At the DFT (LDA) level, $\mathrm{Cl_{Se}}$ (6-fold site) in Nb$_{6}$Se$_{8}$Sn (P$\bar{3}$, trigonal) (on 1 of 16 sublattice sites) (remark: doubtful: the average over energy may be far from the value at the Fermi level itself, and can even change the other way) shows a density of states N(E) averaged over approximately E$_{F}$ ± 0.4 eV of 0.367 states/eV per atom.
According to DFT-HSE06, a (11$\bar{2}$0)-oriented CNTaW surface (P$\bar{6}$m2, hexagonal) (film thickness 4.4 Å) has a WF of 4.35 eV.
At the DFT-HSE06 level, $\mathrm{V_{Ge}}^{×}$ (5-fold site) in Ge$_{3}$IrSr (I4mm, tetragonal) (periodic cell with 25 atoms) shows a density of states N(E) averaged over approximately E$_{F}$ ± 0.4 eV of 0.311 states/eV per atom.
According to HISS, Ba$_{5}$Ca (P$\bar{6}$2m, hexagonal) has a bulk modulus B$_{0}$ of 8 GPa.
According to DFT-PBEsol, LaFe2AsN (Cmcm) has an E$_{form}$ of -0.82 eV/atom.
At the optB88-vdW level, $\mathrm{Pt_{Se}}^{×}$ (site 2 of 3) in Pt$_{3}$S$_{2}$Se$_{3}$Te (P3m1, trigonal) (vs. pure elements, 36 atoms/cell) (remark: doubtful: it includes the strain energy of another functional's geometry) shows an E$_{f}$ of 0.95 eV.
According to DFT-HSE06, a (10$\bar{1}$0)-oriented CdSe$_{4}$Sn$_{3}$ surface (R$\bar{3}$m, rhombohedral) (film thickness 3.6 Å) has an ionization potential of 5.00 eV.
According to HISS, KAg2AlF6 (R-3) has a computed largest energy gap near the Fermi level of 5.529 eV and a computed energy separation between the highest filled and lowest empty states of 5.529 eV.
According to DFT-HSE06, Br$_{6}$CoCs$_{2}$Sc (P$\bar{3}$m1, trigonal) has a largest atomic spin magnetic moment of 1.948 Bohr magnetons.
At the HSE12s+SOC level, a (10$\bar{1}$0)-oriented CdSe$_{3}$Zn$_{2}$ surface (P31m, trigonal) (film thickness 12.2 Å) shows an electron affinity χ of 3.74 eV.
At the DFT-HSE06 level, C$_{8}$HfTa$_{7}$ (P2/m, monoclinic) shows a density of states N(E) averaged over approximately E$_{F}$ ± 0.4 eV of 0.252 states/eV per atom.
According to DFT-HSE06, H$_{6}$KMnNa (F$\bar{4}$3m, cubic) has a computed band gap E$_{g}$ of 4.43 eV.
At the DFT-PBEsol level, Ba$_{2}$CaO$_{6}$Ru (Fm$\bar{3}$m, cubic) (remark: not the ground state) shows a volume per atom of 14.2 A^3/atom.
At the DFT-r2SCAN level, $\mathrm{Fe_{Zn}}$ in CdO$_{3}$Zn$_{2}$ (I$\bar{4}$m2, tetragonal) (on 1 of 10 sublattice sites) (remark: doubtful: the moment doesn't fit the electron count, so bands are partly filled on this k-mesh) shows a total magnetization of the cell of 4.889 Bohr magnetons and a largest atomic spin magnetic moment of 3.825 Bohr magnetons.
At the DFT-PBEsol level, a (10$\bar{1}$0)-oriented Au$_{3}$Rh$_{2}$Zn$_{4}$ surface (P$\bar{3}$m1, trigonal) (film thickness 14.8 Å) shows a WF of 4.72 eV.
According to r²SCAN+rVV10, Cu substituting for Co in Fe7Co2PtNi4 (P2/m) (1 in 4) (remark: doubtful: it includes the strain energy of another functional's geometry) has an energy of substitution of 0.23 eV.
At the PET-MAD-S 1.6+D3(BJ) (machine-learned potential) level, HgIn$_{3}$P$_{3}$S$_{3}$Zn$_{2}$ (Cm, monoclinic) shows a volume per atom of 23.4 A^3/atom.
At the rev-vdW-DF2 level, $\mathrm{Na_{In}}$ in zincblende indium nitride (on 1 of 16 sublattice sites) (remark: doubtful: it includes the strain energy of another functional's geometry) shows an energy of substitution of 3.12 eV.
At the HISS level, Ge14Sb2Se19 (R3) (far pair) (remark: doubtful: it includes the strain energy of another functional's geometry) shows a pair binding energy (negative = bound) of -0.402 eV.
According to DFT-PBEsol, CoCuPt (P4mm, tetragonal) has a lowest zone-centre optic mode frequency (negative when imaginary) of 68.98 cm⁻¹.
According to DFT-PBEsol, Hf12Ir3Pt (Fm-3) has a density of states N(E) averaged over approximately E$_{F}$ ± 0.4 eV of 1.070 states/eV per atom and an energy relative to the composition-weighted average of Hf$_{3}$Pt and Hf$_{3}$Ir in their Pm$\bar{3}$n forms of -0.453 meV atom⁻¹.
According to PET-OMat-S (machine-learned potential), a (110)-oriented Al$_{3}$Co$_{2}$Mn surface (P4/mmm, tetragonal) (film thickness 4.0 Å) has a γ$_{surf}$ of 1.98 J/m2.
At the DFT-HSE06 level, $\mathrm{Cu_{Ni}}$ (5-fold site) in Ni$_{2}$Si$_{3}$Ti (I4/mmm, tetragonal) (on 1 of 16 sublattice sites) shows an energy of substitution of 1.77 eV.
According to mBEEF, Ag$_{2}$BaSSiTe$_{3}$ (P1, triclinic) has an E$_{form}$ of -0.74 eV/atom.